Computed values

r²SCAN predicts that Ba2Zn6Ge3 in P-62m has a shear modulus of 33 GPa and a Young's modulus of 83 GPa.

Boltzmann equation in r2SCAN predicts that MgZn4Te5 in I-4 (temperature: 300) has a mean lattice thermal conductivity at 300 K by the Boltzmann equation in r2SCAN of 13.82 W/(m K), a lattice thermal conductivity in its worst direction at 300 K by the Boltzmann equation in r2SCAN of 13.41 W/(m K), a ratio of the best direction's lattice thermal conductivity to the worst's at 300 K by the Boltzmann equation in r2SCAN of 1.05, a mean width of the phonons, as a share of their frequency, at 300 K by the Boltzmann equation in r2SCAN of 1.01 % and a share of the lattice thermal conductivity that is tunnelling between modes at 300 K by the Boltzmann equation in r2SCAN of 0.86 %.